HSE06 (relaxed in HSE06) gives the O-site F dopant in amorphous InGaZnO (In/Ga/Zn = 3/1/1) (O position with first-shell In at 2.03, 2.06, 2.09 Å in the undefected host, E_F at the CB minimum, (1/2)F2 and (1/2)O2 as energy references) (remark: a learned potential made the glass; not checked against measurements; one site in one model) a formation energy at charge +1 of -1.57 eV. r²SCAN+rVV10 predicts that indium-doped wurtzite GaN (33.3% of cation sites) ((0001) film with ε_xx = ε_yy = -3% in the film plane, one Ga32In16N48 SQS supercell, all dipoles reversed together via the layered hexagonal structure) (remark: not checked against measurements) has an energy barrier for polarization reversal of 630.3 meV per formula unit, an energy of the switched state relative to the initial state, with the dopant sites unchanged of 0.2 meV per formula unit and a switched charge density along c divided by two (P_s) of 137.3 μC/cm2. r²SCAN+rVV10 gives monoclinic (P21/c) HfO2 with Al on 12.5% of the cation sites and compensating vacancies on 3.12% of the O sites, with the dopants filling adjacent cation planes in turn, normal to the polar phase's a axis (stress-free, Hf28Al4O62 cell) a monoclinic angle β of 99.6 ° and a volume per cation of 33.41 Å³. PBEsol on HSE06 geometries gives the N_O–V_Al center in alpha-Al2O3 in R-3c (charge -1, spin 1/2, about C1 symmetry, nucleus: Al with 5 O at 1.82 to 2.02 Å and 1 N at 2.00 Å, 2.0 Å from the atom with the most spin) a ²⁷Al quadrupolar coupling constant of 3.28 MHz and a ∫(ρ↑ − ρ↓) dV over the atom's Voronoi cell of 0.002 electrons. RPBE on rescaled r²SCAN geometries predicts that a freestanding 2.35-nm-thick (0001)-oriented thin film of hexagonal Ru in P63/mmc (11 monolayers) (remark: not checked against measurements) has an E − E_bulk per atom at 0 K of 0.177 eV per atom and an excess energy per unit nominal surface area at 0 K of 2.40 J/m². r²SCAN-D4/SMD//B3LYP-D4 predicts that the aqueous cleavage of the Si-O bond of SiF3-OSi(OH)2F (a cluster model of SiO2) by H3PO4 (3 further explicit waters, etchant at 1 mol/L, associative path) (remark: this method missed its lab check; in ωB97M-V/SMD it lies below a neighboring minimum, so is no barrier from that side) has a Gibbs energy ΔG of transition state 3 (hydrogen transfer step) with respect to infinitely separated reactants at 25 °C of 16.1 kJ/mol. scalar-relativistic r²SCAN gives an isolated pair of neutral Ge and Tl atoms (lowest electronic state found, classical scattering by the repulsive part of the potential, by centre-of-mass energy) (remark: not checked against measurements) a momentum-transfer cross section at 100 eV of 4.87 Å², a momentum-transfer cross section at 300 eV of 3.19 Å², a momentum-transfer cross section at 1000 eV of 1.81 Å² and a momentum-transfer cross section at 3000 eV of 0.998 Å². r²SCAN+rVV10 predicts that the reaction Al* + 3 F* + Al(CH3)3(g) → Al vacancy + AlF2(CH3)(g) + AlF(CH3)2(g) at a top Al atom (originally bonded to 5 F) on surface site with coordination number 5 on α-AlF3(01-12) (1.92 nm² surface cell) (remark: this method missed its lab check on which materials etch) has a total reaction energy per atom removed of 5.29 eV. DFT (r2SCAN) gives interstitial N at the coincidence interface of Pnma NiSi(010) with Ta-terminated WC-type TaN(0001) (A = 1.42 nm² per solute, coincidence lattice of 5:19 surface meshes, azimuthal rotation 7.4°, TaN strained by 3.5% and -3%) (remark: not checked against measurements; an idealized interface, with no sites tried inside the TaN; the host has moments that may be an artifact; the conductor would break within itself first) an energy to move a solute from an interstitial site in bulk NiSi to the TaN fracture surface (negative if bound) of -4.70 eV. RPBE//rev-vdW-DF2 predicts that the reaction CH3OH* + F* → CH3O* + HF* on Mo(110) (remark: not checked against measurements) has an energy of reaction with all species adsorbed separately of 0.17 eV. r²SCAN+rVV10 predicts that perovskite-phase SrTiO3 with 1 magnesium and 2 tantalum co-substituted for titanium in every 4 formula units (most stable of the configurations tested, unstressed P-1 structure) (remark: not checked against measurements; its symmetry isn't settled) has a Ta effective coordination number of 5.9, a maximum displacement of tantalum atoms from their ideal sites of 0.00 angstrom, an average length of the bonds to titanium of 1.964 angstrom, a shortest Ti–X bond (X = any bonded atom) of 1.951 angstrom, a Ti effective coordination number of 6 and a maximum displacement of titanium atoms from their ideal sites of 0.00 angstrom. rev-vdW-DF2 gives the Cp_ad → CHCHCHCHCH_ad reaction on the (111) face of Ni (remark: not checked against measurements) an energy of reaction with all species adsorbed separately of 0.52 eV. RPBE on rescaled rev-vdW-DF2 geometries predicts that the W_Ti defect 5.1 Å beneath the Si/Ti-terminated (0001) surface of Ti5Si3 (remark: the same calculation in rev-vdW-DF2 missed its lab check on pure metals) has a ΔE_sub (W from W(s), Ti to Ti(s)) of 1.02 eV. HSE06-D3(BJ)//r²SCAN+rVV10 gives the reaction C4H10O3P* + H2O → BuPO3H2 + OH* at a full inhibitor layer of butylphosphonic acid (bound by BuPO3H2 + OH* → PC4H10O3* + H2O; 4.5 per nm²) on hydroxylated m-ZrO2(-111) with 4.5 bridging OH/nm² (1.33 nm² supercell) (remark: r2SCAN+rVV10 missed its lab check on layers' densities and losses; a higher saddle may lie on the way; the reference surface relaxed to a lower form) a ΔE‡ (from the adsorbed state) of 0.81 eV and a ΔE‡ relative to the separated reactants of 0.47 eV. PBEsol ΔSCF on r²SCAN+rVV10 geometries predicts that a surface Mg atom (bonded to 5 O, and to Cl of the adsorbate; 0.1 Å above the adsorbate-free surface's top heavy atom; one of 3 alike) beside intact adsorbed BCl3 on clean MgO(100) (at a coverage of 0.71/nm²) (remark: its lab check passed, but had no case like this; a bond of the surface opens) has a binding energy offset of the magnesium 2p3/2 photoemission peak from the substrate's own peak of 0.91 eV. r²SCAN+rVV10 gives one Al atom on substrate-free graphene with a V_6 hole (one C6 ring removed) and one F attached to each of its 6 rim atoms (adatom binding site, substrate supercell of 72 atoms) a vacuum level on the atom's side minus Fermi level of 4.13 eV. r²SCAN-D4//ωB97X-D3(BJ) predicts that the gas-phase dissociative ionization e⁻ + Mg(iPr-amd)2 → Mg(iPr-amd) + iPr-amd⁺ (rearranged) + 2 e⁻ (iPr-amd: N,N'-diisopropylacetamidinato) (remark: not checked against measurements) has a thermochemical threshold at 0 K of 10.04 eV. r²SCAN+rVV10 gives Er-doped tetragonal (P42/nmc) HfO2 with Er on 6.25% of cation sites and compensating vacancies on 1.56% of O sites (cell and ions relaxed to zero stress, single Hf30Er2O63 SQS cell) (remark: this method missed its lab check; linear only in small fields; functionals disagree widely) a mean static dielectric constant at fixed strain of 57.3, a smallest eigenvalue of the static ε_r tensor at zero strain change of 19.8, a middle principal static relative permittivity at fixed strain of 73.6 and a largest principal static relative permittivity ε^S of 78.5. DFT (r2SCAN) gives wurtzite-type GaN with magnesium substituted on 8.33% and silicon on 8.33% of the cation sites ((0001) thin film under -2% biaxial strain, one quasirandom Ga40Mg4Si4N48 supercell) (remark: not checked against measurements) a c-axis longitudinal acoustic velocity with piezoelectric stiffening of 8.53 km s⁻¹. LAK on r²SCAN geometries gives an O atom (bonded to 2 In and 2 Zn; 2.83 Å from the defect) at interstitial H (charge -1; as H on metal; nearest metals Zn at 1.7 Å, Ga at 1.7 Å, Zn at 2.3 Å, Zn at 2.7 Å and Ga at 3.1 Å) in amorphous In-Ga-Zn-O (In:Ga:Zn = 4:1:1) (remark: such values missed their lab check; a learned potential made the glass; usually not the lowest form at this charge) a NQCC C_Q for ¹⁷O of -1.90 MHz. r²SCAN-D4/SMD//B3LYP-D4 predicts that the aqueous reaction H2O2 + Ge(OH)3(OGe(OH)3) → Ge(OH)3(OOH) + Ge(OH)4 (undissociated molecules at 1 mol/L in pure water, no explicit solvent) (remark: checked against only a few measurements) has a G(products) − G(reactants) at 25 °C of 10.6 kJ/mol. HSE06 on r²SCAN+rVV10 geometries gives a freestanding Hf0.5Zr0.5O2 membrane with (010) faces and 8 cation layers, derived from the monoclinic P21/c polymorph (Hf planes alternating with Zr planes, no capping or adsorbates) (remark: not checked against measurements) a specific surface energy (mean of both faces) of 1.38 J/m², an E_rel (reference: bulk monoclinic P21/c) of 285.5 meV per cation and a magnitude of the vacuum potential step across the slab of 0.04 eV. DFT (PBEsol) gives the band of the symmetric As-H stretch of AsH2 bonded to Ge (one mode per cell) at the reacting site after the step AsH3(g) + H* → AsH2* + H2(g) (at a surface Ge atom) on hydrogen-covered germanium (111) (cell area 1.2 nm²) (remark: the product may have lower forms) a bond length averaged over the stretching bonds of 1.534 angstrom. rev-vdW-DF2//r²SCAN+rVV10 gives H2S adsorbed on bare zinc-blende ZnS(110) (coverage 0.82 per nm², intact) (remark: the same calculation in r2SCAN+rVV10 missed its lab check) an E_slab+ads − E_slab − E_ads,free of -0.76 eV.